First-principles data

[HISS] O vacancy with Mg in place of Hf beside it near the interface of amorphous HfO2 on amorphous In2O3, distance from interface 1 into the amorphous In2O3: 0.6 Å (remark: one site in one model; one charge is only metastable; a nearby site is lower; a lower state of another sort isn't counted; the same calculation in HSE06 missed its lab check): thermodynamic transition level ε(0/-1) relative to the valence band maximum of amorphous In2O3 = 4.08 eV